First-principles data

Task: estimate the PBEsol+D3(BJ) result for beta-beryllium oxide ((100)-plane biaxial strain: +2.4%, cell clamped out of plane).
Answer: energy relative to the unstrained structure 12.53 meV per atom and average of the two in-plane principal stresses (tension taken as positive) 11.60 GPa